DFT results

According to r²SCAN+rVV10, P-4m2 InGaAs₂(100) [zincblende (110)] with a P2₁/c Co₂Al₉(001) overlayer has a shortest interfacial contact distance of 2.26 angstrom and a dipole potential step across the interface of -0.33 eV.